First-principles data

HSE06 predicts that SnZn5Se2Te4 (P3m1) has a calculated VBM–CBM gap of 0.54 eV.

TASK predicts that Hf₂SnS₅Se (P3m1) (under biaxial strain of +1.5% in the (0001) plane) has a calculated VBM–CBM gap of 1.45 eV.

HISS predicts that YPt₄Ag (F-43m) has a calculated VBM–CBM gap of 0.00 eV.

OFR2 predicts that Ta₂Ni₃ (P4/nmm) (under biaxial strain of +0.5% in the (001) plane) has a calculated VBM–CBM gap of 0.00 eV.